Calculated properties

* Al1 Ga2 In1 O6 (R3), ordered R3 structure with 23% unlike-atom pairs: r²SCAN (remark: doubtful: it includes the strain energy of another functional's geometry) energy relative to the R3 ordering with 54% unlike pairs 3.831 meV atom⁻¹
* Ga2 In1 O6 Sc1 (R3), ordered R3 structure with 50% unlike-atom pairs: revTPSS (remark: doubtful: it includes the strain energy of another functional's geometry) energy relative to the R3 ordering with 54% unlike pairs -2.064 meV atom⁻¹
* Sc2InAlO6 (R3), R3 order with 77% unlike pairs: r2SCAN0 (remark: doubtful: it includes the strain energy of another functional's geometry) energy relative to the R3 ordering with 54% unlike pairs 5.163 meV atom⁻¹
* Sc2InGaO6 (R3), R3 order with 46% unlike pairs: MACE-MPA-0 (machine-learned potential) energy relative to the R3 ordering with 54% unlike pairs 0.212 meV atom⁻¹